DFT results

LaScMoO6 in P312
functional: r2SCAN meta-GGA
remark: signs depend on the cell's orientation
ionic contribution to the Pockels coefficient r22: 3.12 pm/V
ionic contribution to the Pockels coefficient r41: -1.38 pm/V

Hg3BeS4 in I-42m, no. 121
functional: r2SCAN meta-GGA
remark: signs depend on the cell's orientation
ionic contribution to the Pockels coefficient r41: 8.52 pm/V
ionic contribution to the Pockels coefficient r63: 8.41 pm/V

Sc2TeO6 in P321, no. 150
functional: r2SCAN meta-GGA
remark: signs depend on the cell's orientation
ionic contribution to the Pockels coefficient r41: 0.51 pm/V
ionic contribution to the Pockels coefficient r11: 0.08 pm/V

BaGa2SiSe6 in P1, no. 1
functional: r2SCAN and r2SCAN+rVV10
remark: signs depend on the cell's orientation
ionic contribution to the Pockels coefficient r33: -1.56 pm/V
ionic contribution to the Pockels coefficient r11: -0.60 pm/V
ionic contribution to the Pockels coefficient r22: -0.91 pm/V
ionic contribution to the Pockels coefficient r12: -0.67 pm/V
ionic contribution to the Pockels coefficient r43: 0.25 pm/V
ionic contribution to the Pockels coefficient r61: -0.46 pm/V